DFT results

PBEsol+DMFT predicts that Ni2In3 (#164) has a maximum dynamically screened moment of a d shell in the paramagnetic state of 0.038 Bohr magnetons and a largest instantaneous d-shell moment m_inst of 0.953 Bohr magnetons.
PBEsol+DMFT gives FeIr4ZnGa2 (#123) a maximum dynamically screened moment of a d shell in the paramagnetic state of 2.918 Bohr magnetons and a largest instantaneous d-shell moment m_inst of 3.062 Bohr magnetons.
PBEsol+DMFT predicts that ZnPbTi4N2 (P-6m2) has a maximum dynamically screened moment of a d shell in the paramagnetic state of 0.137 Bohr magnetons and a largest instantaneous d-shell moment m_inst of 1.581 Bohr magnetons.
PBEsol+DMFT gives Fe6In2SnPb3 (#44) (remark: not the ground state) a maximum dynamically screened moment of a d shell in the paramagnetic state of 1.979 Bohr magnetons and a largest instantaneous d-shell moment m_inst of 2.416 Bohr magnetons.
PBEsol+DMFT gives Co2Ni3Al2 (110) (#12) (9.8 Å thick layer) a maximum dynamically screened moment of a d shell in the paramagnetic state of 0.903 Bohr magnetons, a largest instantaneous d-shell moment m_inst of 1.592 Bohr magnetons and a quasiparticle mass renormalisation of 2.158.
PBEsol+DMFT gives the V_N (q = 0) defect (site 3 of 3) in K2FeCuC6N6 (#2) (32-atom host supercell) a maximum dynamically screened moment of a d shell in the paramagnetic state of 0.859 Bohr magnetons and a largest instantaneous d-shell moment m_inst of 0.964 Bohr magnetons.
PBEsol+DMFT predicts that MnNiSn4 (#97) has a maximum dynamically screened moment of a d shell in the paramagnetic state of 2.582 Bohr magnetons and a largest instantaneous d-shell moment m_inst of 3.019 Bohr magnetons.
PBEsol+DMFT predicts that Cl substituting for S (site 6 of 6) in Mo3ReS6Te2 (P1) (1 in 12) has a maximum dynamically screened moment of a d shell in the paramagnetic state of 0.143 Bohr magnetons and a largest instantaneous d-shell moment m_inst of 1.754 Bohr magnetons.